Simulation summary

## HfZrO4 [Pc], W on Hf's site next to a vacancy of O, polar orthorhombic phase, Hf and Zr in alternate (001) planes, charge +1, spin 1/2, on the O site with 2 Hf and 2 Zr at a mean 2.19 Å, about C1 symmetry, nucleus: W with 6 O at 1.94 to 2.16 Å, part of the defect and with the most spin
HSE06 hybrid DFT results
remark: transition-metal guests' couplings missed their lab check; the orbital term is left out, and may be large; the isotropic part lacks core polarization; in a test radical the isotropic part was over 25% off the all-electron value
anisotropic ¹⁸³W hyperfine coupling constant b (A∥ = a + 2b): -32.4 MHz

## zincblende Si0.5Ge0.5, substitutional tungsten on the silicon site, an ordered alloy, charge 0, spin 1, about Td symmetry, nucleus: W with 4 Ge at 2.48 to 2.49 Å, part of the defect and with the most spin
r²SCAN on HSE06 geometries results
remark: transition-metal guests' couplings missed their lab check; the orbital term is left out, and may be large; the isotropic part lacks core polarization; in a test radical the isotropic part was over 25% off the all-electron value
anisotropic ¹⁸³W hyperfine coupling constant b (A∥ = a + 2b): 0.00 MHz